With DFT-r2SCAN, we obtain for TaCuAu2 (space group P4mm) a real permittivity ε′ at 633 nm of -8.2 and an Im(ε) at 633 nm of 17.
Calculations on CaZn3In (space group Cmme) with DFT-r2SCAN yield a real permittivity ε′ at 633 nm of -7.6 and an Im(ε) at 633 nm of 14.